Simulation summary

1. monoclinic ordered Cd0.25Zn0.75Se0.25S0.5Te0.25 (space group Cm, No. 8): OFR2 energy of formation -0.65 eV per atom
2. cubic LaAgCu4 intermetallic (space group F-43m, No. 216): PBEsol calculated band gap 0.00 eV
3. D022 TaAl3 (space group I4/mmm), -1.5% biaxial strain in the (100) plane, other dimensions held: PBEsol (remark: without LO-TO splitting) top optical phonon 375 cm⁻¹
4. PdTe2 (space group P-3m1): r²SCAN+rVV10 density of states within about 0.2 eV of the Fermi level 0.469 states/eV per atom, mean Fermi velocity 6.706 10⁵ m/s
5. rhombohedral LaAuCuGa intermetallic (space group R3m, No. 160), using the LaNiCuGa cell parameters: HSE06 density of states within about 0.2 eV of the Fermi level 0.527 states/eV per atom, mean Fermi velocity 4.902 10⁵ m/s
6. tetragonal Ca3AgMg2 intermetallic (space group P4/mmm, No. 123): r2SCAN resistivity at 300 K 12.3 μΩ cm
7. cubic ruthenium nickel rhodium phosphide Ru4NiRh3P4 (space group P-43m, No. 215): PBEsol (remark: without LO-TO splitting) top optical phonon 392 cm⁻¹
8. trigonal TiAs2O6H2 (space group P-3, No. 147): LDA mean electron mass 1.41 electron masses